Computed values

When Cu<sub>3</sub>Mn<sub>3</sub>Te<sub>8</sub> (space group R-3m, #166) is calculated with r2SCAN, the magnitude of the spin contribution to the manganese magnetic moment in the presence of SOC is 3.85 μ_B and the total spin mag. moment incl. SO coupling is 10.30 μB per formula unit.